Within r2SCAN, Np-237 Mossbauer data on Np(P₂S₆)₂ (I4₁/a, No. 88) is found to have an isomer shift against NpAl2 (Np) of 3 mm/s. Ti₂ZnAl (P4/mmm, No. 123) was studied in r2SCAN, where its mean Bader charge (Ti) equals 0.91 e, its mean Bader charge (Zn) equals -1.01 e and its mean Bader charge (Al) equals -0.82 e. Within r2SCAN, ScIr₂B₂ (I4/mmm, No. 139) is found to have a mean Bader basin volume (Sc) of 9.7 Å³, a mean Bader basin volume (Ir) of 17.5 Å³ and a mean Bader basin volume (B) of 8.4 Å³. Within r2SCAN, CaCuAu₁₁ (C2/m, No. 12) is found to have a unscreened plasma energy of free electrons of 5.46 eV, a least unscreened plasma energy over polarisations of 4.86 eV, a plasmonic quality −ε1/ε2 at 633 nm of 1.1, a sunlight absorbed by an opaque piece of 29 %, a daylight through a 10 nm film of 40 % and a width of hyperbolic range of 0.00 eV. C₁₆H₁₄O₁₀ (P1̄, No. 2) was studied in r²SCAN with spin–orbit coupling, where its valence spin splitting equals 0.00 meV, its valence spin splitting coefficient α equals 0.00 eV Å, its conduction spin splitting equals 0.00 meV and its conduction spin splitting coefficient α equals 0.00 eV Å. Within r²SCAN+rVV10, NaTaCl₆ (P2₁/c, No. 14) is found to have a mean Bader charge (Na) of 0.89 e, a mean Bader charge (Ta) of 2.61 e and a mean Bader charge (Cl) of -0.58 e. Cu2Au2In (C2/m) was studied in r2SCAN, where its states at the Fermi level per eV per atom of its element (Cu 3d) equals 0.098, its states at the Fermi level per eV per atom of its element (Au 5d) equals 0.075, its states at the Fermi level per eV per atom of its element (In 5s) equals 0.13 and its states at the Fermi level per eV per atom of its element (In 5p) equals 0.42. Rh₇Al₃ (C2/m, No. 12) was studied in r2SCAN, where its resistivity times mean free path along worst axis equals 30.0 ×10⁻¹⁶ Ω m². Sc5Re8Si12 (Amm2) was studied in r2SCAN, where its states at Fermi level with spin-orbit coupling equals 0.24 per eV per atom. CuIrF₆ (P1̄, No. 2) was studied in r²SCAN shifted to the HSE06 gap, where its refractive index at long wavelengths equals 2.21, its electronic permittivity equals 4.88, its refractive index at 589 nm equals 3.48, its birefringence at long wavelengths equals 0.276, its birefringence at 589 nm equals 1.645 and its onset of direct absorption at 1 per μm equals 2.11 eV. Within r2SCAN, Mo₃PdPtN (P2₁3, No. 198) is found to have a states at Fermi level with spin-orbit coupling of 0.26 per eV per atom. K₂CuPt₂O₆ (C2/m, No. 12) was studied in r2SCAN, where its computed band gap equals 0.94 eV. Within r²SCAN+U, La₃LuCu₂O₈ (P4mm, No. 99) is found to have a largest spin moment within a sphere of 0.57 μB. AlRhF₆ (R3̄, No. 148) was studied in r²SCAN with spin–orbit coupling, where its valence spin splitting equals 0.00 meV, its valence spin splitting coefficient α equals 0.00 eV Å, its conduction spin splitting equals 0.00 meV and its conduction spin splitting coefficient α equals 0.00 eV Å. Within r2SCAN, NbMnIr₂ (P4/mmm, No. 123) is found to have a net magnetic moment of 0.00 μB/atom. HfPdAu₄ (C2/m, No. 12) was studied in r2SCAN, where its interband ε2 (3 eV) equals 18 and its interband ε2 (5 eV) equals 8.7. K₂TiAt₆ (Fm3̄m, No. 225) was studied in r²SCAN+rVV10, where its nearest neighbours (Ti–At) equals 2.85 Å and its nearest neighbours (K–At) equals 4.07 Å. Yb₂NiOs₃ (R3̄m, No. 166) was studied in HSE06, where its computed band gap equals 0.00 eV. Within r2SCAN, Sc₄InC₂S (P6̄m2, No. 187) is found to have a mean interband ε2 from 800 to 2500 nm of 12. Ca₂Pt₅InAl₂ (P4/mbm, No. 127) was studied in r2SCAN, where its nearest neighbours (Pt–Al) equals 2.50 Å, its nearest neighbours (Ca–Al) equals 2.82 Å and its nearest neighbours (Pt–In) equals 2.85 Å. wurtzite GeSi (P63mc) was studied in r2SCAN, where its shear modulus equals 63.6 GPa, its Young's modulus equals 152 GPa, its Poisson ratio equals 0.20, its density equals 3.93 g/cm³, its hydrostatic bulk modulus equals 84.2 GPa and its universal anisotropy index equals 0.21. PdTiO4 (Cmmm) was studied in HSE06, where its computed least direct gap equals 1.28 eV, its computed band gap with spin-orbit coupling equals 1.28 eV and its computed least direct gap with spin-orbit coupling equals 1.31 eV. Within r2SCAN, Cr4RuPd (F-43m) is found to have a reflectance (450 nm) of 68 %, a reflectance (550 nm) of 68 %, a reflectance (633 nm) of 65 % and a reflectance (650 nm) of 64 %. Ba₄GdPt₃O₁₂ (C2/m, No. 12) was studied in r2SCAN, where its volume equals 15.3 Å³/atom. Ca₈Si₁₁ (Imm2, No. 44) was studied in r2SCAN, where its states at the Fermi level per eV per atom of its element (Ca 3d) equals 0.43 and its states at the Fermi level per eV per atom of its element (Si 3p) equals 0.26. KH (Fm-3m) was studied in r2SCAN, where its nearest neighbours (K–H) equals 2.83 Å. Within r²SCAN+rVV10, Rb4AmO4 (C2/m) is found to have a formation energy of -1.89 eV/atom. Within r²SCAN+U+rVV10, ZnFeI₄ (I4̄, No. 82) is found to have a mean Bader basin volume (Zn) of 15.6 Å³, a mean Bader basin volume (Fe) of 15.9 Å³ and a mean Bader basin volume (I) of 47.3 Å³. TaNb₆Sb (Pm3̄, No. 200) was studied in r2SCAN, where its formation energy equals -0.20 eV/atom. Within r2SCAN, ZnGaSn₂ (P4/mmm, No. 123) is found to have an interband ε2 (3 eV) of 6.4 and an interband ε2 (5 eV) of 1.3. Within r2SCAN, Ta2Nb (P-3m1) is found to have a shear modulus of 57.7 GPa, a Young's modulus of 157 GPa, a Poisson ratio of 0.36, a density of 14 g/cm³, a hydrostatic bulk modulus of 194 GPa and a universal anisotropy index of 0.00. Within r2SCAN, ZrVMn₄ (R3m, No. 160) is found to have a computed band gap of 0.00 eV.